DFT results

## BiSbTe3, ultrathin sheet
LAK results
calculated band gap: 1.08 eV

## ordered In0.75Ga0.25P (Cm, monoclinic), neutral gallium on the phosphorus site (site 3 of 4), periodic cell with 32 atoms
PBE results
mean outward shift of the defect site's first shell of neighbours: 0.071 Å
largest shift of a host atom: 0.132 Å

## PdSe (palladium(II) selenide) (P6_3/mmc, hexagonal), (10-10)-oriented surface, slab thickness = 6.6 Å
PBEsol results
density of states within about 0.2 eV of the Fermi level: 0.493 states/eV per atom

## ordered InTe0.5Se0.5 (Cm, monoclinic)
PBE+D3(BJ) results
volume: 32.4 Å³/atom